Calculated properties

tetragonal Mg₂CdZn₂S₅ (I4̄m2, no. 119), under biaxial strain of +1.5% in the (001) plane by PET-MAD-S 1.6+D3(BJ) (machine-learned potential) → energy relative to the unstrained structure 1.917 meV per atom, mean in-plane normal stress in the tension-positive convention 0.943 GPa